Calculated properties

TiV2Cu (space group P4mm)
functional: AM05
electronic DOS in a window of about ±0.2 eV centered on the Fermi energy: 1.160 states/eV per atom
Fermi velocity averaged over the Fermi surface: 2.463 10⁵ m/s